When Y8Sn5Sb (I-4) is calculated with DFT-r2SCAN (remark: metallic, and in good metals electrons carry most of the heat), the bulk over shear modulus is 1.78, the longitudinal sound speed is 4.36 km/s, the transverse sound speed is 2.47 km/s, the mean sound speed is 2.75 km/s, the Debye temperature is 268 K and the minimum lattice thermal conductivity is 0.55 W/(m K).
When LaSAt (R-3m) is calculated with r²SCAN+rVV10 shifted to the HSE06 gap, the onset of direct absorption at 1 per μm is 3.70 eV, the theoretical onset above band gap is 0.60 eV, the onset of direct absorption at 10 per μm is 3.90 eV, the direct absorption at 589 nm is 0.00 per μm and the efficiency of an ideal solar cell 0.5 μm thick by direct absorption is 0.5 %.
We ran DFT-r2SCAN on LaFe$_2$Ga$_2$B (No. 123) and found that its mean Bader basin volume (La) is 21.4 Å³, its mean Bader basin volume (Fe) is 12.8 Å³, its mean Bader basin volume (Ga) is 18.3 Å³ and its mean Bader basin volume (B) is 11.1 Å³.
When CdSnTeO$_6$ (No. 150) is calculated with DFT-r2SCAN, the mean Bader basin volume (Cd) is 14.1 Å³, the mean Bader basin volume (Sn) is 10.2 Å³, the mean Bader basin volume (Te) is 8.5 Å³ and the mean Bader basin volume (O) is 13.4 Å³.
When Ga$_2$I$_3$ (No. 14) is calculated with r²SCAN+rVV10, the mean Bader charge (Ga) is 0.67 e and the mean Bader charge (I) is -0.44 e.
When Ni$_4$CuIn (No. 216) is calculated with DFT-r2SCAN, the log moment slope with log volume is 3.03 and the hydrostatic bulk modulus is 167 GPa.
When La$_2$MnPt$_4$Sn$_3$ (No. 115) is calculated with DFT-r2SCAN, the plasma frequency is 2.84 eV, the rms Fermi velocity is 3.92 ×10⁵ m/s, the resistivity times mean free path is 26.2 ×10⁻¹⁶ Ω m², the lowest plasma frequency is 1.62 eV, the highest plasma frequency is 3.28 eV and the resistivity times mean free path along best axis is 20.5 ×10⁻¹⁶ Ω m².
We ran r²SCAN+U+rVV10 on Cs$_2$GaTiBr$_6$ (No. 71) and found that its nearest neighbours (Ti–Br) is 2.59 Å, its nearest neighbours (Ga–Br) is 2.93 Å and its nearest neighbours (Cs–Br) is 3.89 Å.
When Ba$_5$Ag$_6$ (No. 65) is calculated with DFT-r2SCAN, the interband ε2 (0.5 eV) is 42, the interband ε2 (0.75 eV) is 28, the interband ε2 (1 eV) is 26, the interband ε2 (1.25 eV) is 24, the interband ε2 (1.5 eV) is 15 and the interband ε2 (2 eV) is 11.
We ran DFT-r2SCAN on LaNi$_5$P$_3$ (No. 63) and found that its elastic constant (C11) is 275 GPa, its elastic constant (C12) is 98.3 GPa, its elastic constant (C13) is 127 GPa, its elastic constant (C22) is 325 GPa, its elastic constant (C23) is 115 GPa and its elastic constant (C33) is 283 GPa.
When VFe$_2$Pt (No. 123) is calculated with DFT-r2SCAN, the interband ε2 (3 eV) is 21 and the interband ε2 (5 eV) is 6.9.
When Rb$_3$Ca$_2$NpS$_6$ (No. 12) is calculated with r²SCAN+rVV10, the other spins edge below the valence band top is 0.61 eV and the other spins edge above the conduction band bottom is 0.91 eV.